r²SCAN molecular dynamics predicts that the recoil ejection of Zn from the surface of rearranged form of fluorinated wurtzite ZnO(10-10), with F (kick along the outward normal to the Zn atom, which has 4 Zn-F and 1 Zn-O bonds to the surface and lies 1.34 Å below the highest atom, 1.34 nm² cell at 0 K) (remark: not checked against measurements; may be off, as the trajectory didn't conserve energy well; it passes close to another atom; from the kinematics of one elastic head-on hit from behind, so not a sputtering threshold) has a min. He ion impact energy for threshold recoil of 22.0 eV, a min. Ne ion impact energy for threshold recoil of 6.64 eV, a min. Ar ion impact energy for threshold recoil of 5.08 eV, a min. Kr ion impact energy for threshold recoil of 4.86 eV, a min. Xe ion impact energy for threshold recoil of 5.39 eV and a threshold incident electron energy Eth for knock-on ejection of 127 keV.